Computed values

Within r²SCAN+rVV10 with HSE06 band edges, the orthorhombic AlInN$_{2}$(100) [wurtzite (11-20)]/monoclinic BiO$_{2}$(100) heterointerface is found to have an E$_{v}$(AlInN$_{2}$) - E$_{v}$(BiO$_{2}$) of 1.16 eV and an E$_{c}$(AlInN$_{2}$) - E$_{c}$(BiO$_{2}$) of 1.37 eV.
Pm-3n Mo3Ga(100) on P-1 CaGe2O5(100) was studied in r²SCAN+rVV10 with HSE06 band edges (remark: this method failed a lab check: a barrier's change between two metals on one substrate), where its φ$_{Bn}$ equals 1.20 eV and its φ$_{Bp}$ equals 3.47 eV.
Within r²SCAN+rVV10 with HSE06 band edges, the orthorhombic BaGeO$_{3}$(001)/tetragonal Sr$_{4}$P$_{2}$O(101) heterointerface is found to have an E$_{v}$(BaGeO$_{3}$) - E$_{v}$(Sr$_{4}$P$_{2}$O) of -4.24 eV and an E$_{c}$(BaGeO$_{3}$) - E$_{c}$(Sr$_{4}$P$_{2}$O) of -0.640 eV.
orthorhombic YSi(111) on cubic Si(110) was studied in r²SCAN+rVV10 (remark: this method failed a lab check: work of separation), where its W$_{sep}$ equals 2.36 J/m^2.
Within r²SCAN+rVV10 with HSE06 band edges, P-6m2 ZrTe(10-11) on P63/mmc InSe(0001) (remark: this method failed a lab check: a barrier's change between two metals on one substrate) is found to have a φ$_{Bn}$ of 0.747 eV and a φ$_{Bp}$ of 0.374 eV.
a PtSeTe/WS$_{2}$ heterobilayer was studied in r²SCAN+rVV10, where its interlayer binding energy per unit area equals 15.8 meV/Å², its separation between the two sheets equals 3.63 Å and its interlayer dipole step equals -0.0796 eV.
tetragonal Pd$_{4}$S(001) on monoclinic HfZrO$_{4}$(001) [ferroelectric hafnia (100)] was studied in r²SCAN+rVV10, where its shortest distance across the interface equals 2.15 Å and its dipole potential step across the interface equals -0.372 eV.
Fm-3m CaF2(110) on F-43m AlAs(110) was studied in r²SCAN+rVV10, where its W$_{sep}$ equals 1.21 J/m^2, its shortest distance across the interface equals 1.80 Å and its dipole potential step across the interface equals -2.63 eV.